Computed values

LaRh6Si3Sb [P-6m2], aluminum atom occupying a silicon lattice site (Al_Si), 1 in 9 / HSEsol / N(E) within ~0.4 eV of E_F 0.273 states/eV per atom